zinc-blende GaAs in F-43m, Pt on Ga's site
functional: DD-RSH-CAM
distance from the Pt atom to its nearest neighbour, As (charge -2): 2.39 Å
displacement of the Pt atom from the lattice site (charge -2): 0.08 Å